DFT results

Task: estimate the MACE-MPA-0 (machine-learned potential) result for CaMg3Ge8O20 (Pm).
Answer: mean atomic volume 10.7 Å³/atom

Q: What does DFT (r2SCAN) give for CaScS2 (R-3m)?
A: The formation energy per atom is -2.27 eV per atom.